At the r2SCAN+D3(BJ) level, SrZn2N2 (space group P2/m) shows a density of states N(E) averaged over approximately EF ± 0.2 eV of 0.176 states/eV per atom.
At the TPSS level, neutral Mn_Se in manganese selenide (MnSe) (space group R-3m) (28-atom host supercell) shows a net spin magnetic moment per cell of 3 Bohr magnetons and a maximum site-projected spin moment of 4.239 Bohr magnetons.
At the r2SCAN level, Mn_W (site 4 of 4) in W4Ni3 (space group Fmm2) (dopant: Mn, 6.25%) shows a density of states N(E) averaged over approximately EF ± 0.4 eV of 0.769 states/eV per atom, a near-EF spin polarization of 1.48 %, a net spin magnetic moment per cell of 3.192 Bohr magnetons and a maximum site-projected spin moment of 3.151 Bohr magnetons.
According to LDA, the (1 0 0) surface plane of ZrVSi (space group P4/nmm) (thickness t = 9.2 Å) has a density of states N(E) averaged over approximately EF ± 0.2 eV of 0.897 states/eV per atom.
According to LDA, Hf3ZrN4 (space group Imm2) has a density of states N(E) averaged over approximately EF ± 0.2 eV of 0.242 states/eV per atom.
According to PBE, a sheet of ZrSn2S6 has an a of 3.689 Å, a lattice constant b of 19.34 Å and a height difference Δz between the highest and lowest atoms of 2.970 Å.
According to PBEsol+D3(BJ), Zn_Ga in ordered Ga0.5Al0.5N (space group R3m) (1/7 substitution) (remark: doubtful: it includes the strain energy of another functional's geometry) has a ΔE_sub of 2.64 eV.
At the PBE+D3(BJ) level, CoNiO4 (space group P2/m) shows an a of 4.384 Å, a lattice constant b of 2.814 Å, a unit-cell parameter c of 4.876 Å, a crystal density of 5.013 g/cc, a mean nearest-neighbor separation of 1.871 Å and a β (conventional cell) of 90.11 deg.
At the r2SCAN level, Fe substituting for Mo in 2H-MoS2 (space group P63/mmc) (1 in 8) (remark: doubtful: it includes the strain energy of another functional's geometry) shows a ΔE_sub of 3.23 eV.
At the r2SCAN level, a (100) slab of In6Al (~12 Å thick, outermost In replaced by Sn) shows a theoretical Eg of 0.00 eV.
According to AM05, ordered W0.25Mo0.75N (space group P-6m2) has a density of states N(E) averaged over approximately EF ± 0.4 eV of 0.390 states/eV per atom.
At the PBE+D4 level, a (11-20) slab of Al4PAs2Sb (around 8 Å in thickness, indices relative to the ordered structure's axes, outermost Sb exchanged for Bi) shows a theoretical minimum direct band gap of 1.220 eV.
At the PBE level, the (11-20) surface plane of ScTaC2 (space group R-3m) (thickness t = 6.3 Å) shows a work function φ of 3.53 eV.
At the r2SCAN level, hafnium disilicide (HfSi2) (space group C2/c) shows an a of 3.656 Å, a lattice constant b of 14.60 Å and a unit-cell parameter c of 3.638 Å.
At the HSE06@PBE level, the (010) surface of Ta2O5 (space group Cmmm) (6.5 Å film) shows a theoretical Eg of 3.79 eV. As measured, bulk Ta2O5 (phase not stated) has a band gap of 4.2 eV (300 K).
At the PBE level, the (1 0 0) surface plane of BiNbTe4 (space group Pmn21) (thickness t = 3.8 Å) (remark: doubtful: it includes the strain energy of another functional's geometry) shows a surface energy γ of 0.12 J m-2.
According to rSCAN, a two-dimensional (2D) nanosheet of beta-magnesium chloride (space group P-3m1) (1L) has an IP of 8.69 eV.
According to rev-vdW-DF2, a sheet of PbPTe3 (space group R-3) (1 layer) has an electron affinity (EA) of 4.28 eV.
According to PBEsol, the (1 0 0) surface plane of GeSc2Se2Te2 (space group Imm2) (thickness t = 8.4 Å) has a mean nearest-neighbor separation of 2.657 Å, a distance between the top and bottom atomic planes of the slab of 6.752 Å and a shortest interatomic distance of 2.531 Å.
At the r2SCAN level, eta-MgZn2 (space group P63/mmc) (remark: doubtful) shows a density of states N(E) averaged over approximately EF ± 0.4 eV of 0.245 states/eV per atom.
According to PBEsol, Lu4Pt2CoNiSb4 (space group R3m) has a density of states N(E) averaged over approximately EF ± 0.4 eV of 0.342 states/eV per atom.
At the PW91 level, the (0001) surface plane of Re2Cr (space group P-3m1) (thickness t = 19.7 Å) (remark: doubtful) shows a density of states N(E) averaged over approximately EF ± 0.2 eV of 1.084 states/eV per atom.
At the RPBE level, ordered Ta0.75Nb0.25N (space group C2) shows an average volume per atom of 11.1 Å³ per atom.
According to PBEsol, neutral In_Sb (site 3 of 5) in In4Al4As3Sb5 (space group Cm) (48-atom host supercell) has a mean outward relaxation of the nearest neighbours around the defect of 0.000 Å and a largest displacement of a host atom of 0.057 Å.